1. AuZn$_4$Ga (P4/mmm, tetragonal): DFT (r2SCAN) ΔH$_f$ -0.07 eV atom⁻¹
2. scheelite-type CaMoO$_4$, point defect N$_{\mathrm{O}}$, x_N = 12.5%: DFT (r2SCAN) unit-cell parameter a 5.256 Å, lattice constant c 11.49 Å, ⟨d$_{NN}$⟩ at the dopant site 1.840 Å, relative variation of the volume per atom 1.626 %
3. In$_4$Al$_3$P$_6$As (R3m, rhombohedral), point defect Ge$_{\mathrm{In}}$ (site 1 of 4), substituted fraction x = 1/12: hybrid DFT (HSE06) (remark: doubtful: it includes the strain energy of another functional's geometry) ΔE$_{sub}$ 1.56 eV
4. CdZn$_3$S$_3$Te (Cm, monoclinic), point defect N$_{\mathrm{S}}$ (site 3 of 3), substituted fraction x = 1/12: hybrid DFT (HSE06) computed maximum bandgap in the neighbourhood of the Fermi energy 0.785 eV, computed gap between the highest occupied and lowest unoccupied levels 0.000 eV